Computed values

formula  symmetry  system  method  average Poisson strain [%]
ordered Zn0.25Cd0.75Se  No. 121  -2.4% uniaxial strain along [110]  PBE+D3(BJ)  1.084
Sr5Bi3  No. 193  -0.75% uniaxial strain along [11-20]  GGA-PBEsol  0.185
HfTi2Nb2N5  No. 160  -2% uniaxial strain along [0001]  GGA-PBE  0.620
GeSiCSn  No. 160  -2% uniaxial strain along [0001]  GGA-PBEsol  0.344
ordered Mg0.25Cd0.5Zn0.25S  No. 156  -1% uniaxial strain along [1-100]  r²SCAN  0.346
ordered In0.25Ga0.25Al0.5N  No. 156  -1% uniaxial strain along [1-100]  GGA-PBEsol  0.256
InVC2  No. 156  -1% uniaxial strain along [0001]  GGA-PBE  0.230
Sc2Ge2Te5  No. 164  -2.4% uniaxial strain along [0001]  rev-vdW-DF2  0.563
HfZr3WC5  No. 160  +1.5% uniaxial strain along [11-20]  GGA-PBEsol  -0.329
ordered Ge0.25Si0.75  No. 160  -1.2% uniaxial strain along [0001]  GGA-PBEsol  0.217
Ga2InN3  No. 164  +1% uniaxial strain along [11-20]  GGA-PBE  -0.254
ScHf3  No. 194  +0.8% uniaxial strain along [0001]  GGA-PBE  -0.194